DFT results

TaPCl10 (space group P-1) | hybrid DFT (HSE06) | calculated least direct gap: 3.94 eV | calculated band gap with spin-orbit coupling: 3.86 eV | calculated least direct gap with spin-orbit coupling: 3.90 eV
Hf₂Ta₂Pd intermetallic (space group No. 139) | DFT (r2SCAN) | quadrupole coupling size (Ta): 1396 MHz | highest NQR line (Ta): 299 MHz | field gradient Vzz (Pd): -9.46 ×10²¹ V/m² | field gradient's asymmetry (Pd): 0.00 | quadrupole coupling size (Pd): 151 MHz | highest NQR line (Pd): 45.3 MHz
Sc₃InO (scandium indium oxide) (space group No. 8) | DFT (r2SCAN) | electrons per atom (filled shells, O 2p): 4.9 | band centre from the Fermi level (filled shells, O 2p): -6.52 eV
Cs₄AgAu₃ intermetallic (space group No. 25) | DFT (r2SCAN) | absorption of a small sphere in water (400 to 700 nm): 15 μm²/μm³ | absorption of a small sphere in water (700 to 1350 nm): 4.7 μm²/μm³